HSE gives MgHgSn2P4 in I-4 a computed band gap of 1.32 eV.
r²SCAN predicts that Si2Se in Cmcm has a computed band gap of 0.13 eV.